Ca2AuN (Fm-3m) | MACE-MPA-0 (machine-learned potential) | ΔE_f -0.3 eV/atom